Formula; System; Theory; Remark; NQCC C_Q for ¹⁷O [MHz]
a-In–Ga–Zn–O with cation ratio In:Ga:Zn = 1:1:4; O atom (bonded to 4 Zn at 1.98 to 2.14 Å), defect-free, quenched sample 3; LAK on r2SCAN geometries; "such values missed their lab check; a learned potential made the glass"; -3.35